Simulation summary

DFT-r2SCAN predicts that TlAg₂AsS₄ (I222, #23) has a closest As–S contact distance of 2.19 Å, a closest Ag–S contact distance of 2.49 Å and a closest Tl–S contact distance of 3.26 Å. DFT-r2SCAN predicts that TaFe₂Pd₈ (C2/m, #12) has a site-resolved magnetic moment (Ta) of -0.15 Bohr magnetons and a site-resolved magnetic moment (Fe) of 3.46 Bohr magnetons. r2SCAN+rVV10 predicts that CsLiPuTe₃ (Cmcm, #63) has a Li quadrupolar coupling constant C_Q (absolute value) of 0.043 MHz and a highest NQR transition frequency for Li of 0.024 MHz. DFT-r2SCAN predicts that LiRhCu₆ (P-6m2, #187) has an interband ε_2 averaged over 800–2500 nm of 40. r2SCAN+rVV10 gives SrSb2S4 (Cc) a Bader partial charge averaged over Sr sites of 1.56 e, a Bader partial charge averaged over Sb sites of 1.27 e and a Bader partial charge averaged over S sites of -1.03 e. DFT-r2SCAN gives In₂Sn (Fm-3m, #225) a real part of the dielectric constant at a wavelength of 633 nm of -11 and an imaginary part of the dielectric constant at a wavelength of 633 nm of 17. DFT-HSE06 predicts that K₂ZnSnSe₄ (I-42m, #121) has a calculated VBM–CBM gap of 2.73 eV. DFT-r2SCAN predicts that SrSO₃ (P2₁/m, #11) has a splitting of the top two valence bands of 0.03 eV. r2SCAN+U predicts that Fr₂LiMnO₄ (Cmc2₁, #36) has a formation energy from the elements of -1.84 eV per atom. DFT-r2SCAN gives CeFe₂Al₁₀ (Cmcm, #63) a rigidity modulus of 80.0 GPa, a modulus of elasticity of 188 GPa, a Poisson's ratio of 0.17, a density of 4.27 g cm⁻³, a hydrostatic bulk modulus of 95.2 GPa and a universal anisotropy index A^U of 0.07. DFT-r2SCAN predicts that RbGdCu₂P₂ (P-3m1, #164) has a calculated VBM–CBM gap of 0.00 eV. DFT-r2SCAN gives TaNb₅ (Cmmm, #65) a distance between nearest niobium atoms of 2.84 Å and a closest Ta–Nb contact distance of 2.85 Å. DFT-r2SCAN predicts that La₅ZnAl₄ (P4/mmm, #123) has a real part of the dielectric constant at a wavelength of 633 nm of -2.8 and an imaginary part of the dielectric constant at a wavelength of 633 nm of 22. DFT-r2SCAN gives W₂CuP₃ (C2/m, #12) a plasma frequency of 2.72 eV, a √⟨v_F²⟩ of 3.49 ×10⁵ m/s, a λ × ρ_0 of 24.3 ×10⁻¹⁶ Ω m², a lowest Drude plasma frequency of 2.50 eV, a largest principal plasma frequency of 3.10 eV and an electrical resistivity times electron mean free path (ρ·λ) for transport along the best axis of 18.8 ×10⁻¹⁶ Ω m². r2SCAN+rVV10 shifted to the HSE06 gap gives InAlSe₂ (C2/c, #15) a calculated optical absorption onset relative to E_g of 0.83 eV, a direct absorption edge (α = 10 μm⁻¹) of 1.63 eV, an optical absorption coefficient for vertical transitions at a wavelength of 589 nm of 13 per μm and an ideal solar cell efficiency for a 0.5 μm thick absorber with direct absorption only of 9.5 %. r2SCAN+U predicts that BaMn(AsO₄)₂ (C2/m, #12) has a bulk modulus of 66 GPa. DFT-r2SCAN predicts that Hf₃Rh₂Pd (Cmmm, #65) has a real part of the dielectric constant at a wavelength of 633 nm of -6.3 and an imaginary part of the dielectric constant at a wavelength of 633 nm of 9.4. DFT-r2SCAN gives Pd₃Au₂Zn₄ (C2/m, #12) a formation energy from the elements of -0.41 eV per atom. r2SCAN+rVV10 shifted to the HSE06 gap predicts that C₉H₇ClF₃NO₄S (P-1, #2) has a long-wavelength limit of the optical refractive index n_∞ of 1.71, an ε_∞ of 2.93, a refractive index n (λ = 589 nm) of 1.76, a birefringence Δn at long wavelengths of 0.356, a birefringence at a wavelength of 589 nm of 0.400 and an Abbe number V_d of 21. DFT-r2SCAN predicts that Ca2RhCuN (P4/mmm) has a N quadrupolar coupling constant C_Q (absolute value) of 1.50 MHz and a highest NQR transition frequency for N of 1.12 MHz. DFT-r2SCAN gives Y3CoIn3Si2 (P-62m) an In-site V_zz of -12.6 ×10²¹ V/m², a η of the EFG at In of 0.12, an In quadrupolar coupling constant C_Q (absolute value) of 235 MHz, a highest NQR transition frequency for In of 39.2 MHz, a Si-site V_zz of -3.47 ×10²¹ V/m² and a η of the EFG at Si of 0.00. DFT-r2SCAN predicts that MgSc₂HfS₆ (R3, #146) has a C15 of -0.9 GPa. DFT-r2SCAN gives Ca₂Cu₁₅Ga₂ (R-3m, #166) a plasma frequency of 4.99 eV, a √⟨v_F²⟩ of 5.94 ×10⁵ m/s, a λ × ρ_0 of 12.4 ×10⁻¹⁶ Ω m², a lowest Drude plasma frequency of 4.97 eV, a largest principal plasma frequency of 5.03 eV and an electrical resistivity times electron mean free path (ρ·λ) for transport along the best axis of 12.3 ×10⁻¹⁶ Ω m². r2SCAN+U+rVV10 shifted to the HSE06 gap gives AgMoCl4 (C2/c) a direct absorption edge (α = 1 μm⁻¹) of 3.18 eV, a calculated optical absorption onset relative to E_g of 0.11 eV, a direct absorption edge (α = 10 μm⁻¹) of 4.62 eV, an optical absorption coefficient for vertical transitions at a wavelength of 589 nm of 0.00 per μm and an ideal solar cell efficiency for a 0.5 μm thick absorber with direct absorption only of 2.9 %.